Simulation summary

Within DFT (PBEsol), the Ag4Cu(001) surface (C2/c, No. 15) (6.9 Å thick film) is found to have a D(E) averaged from about 0.2 eV below to about 0.2 eV above EF of 0.341 states/eV per atom.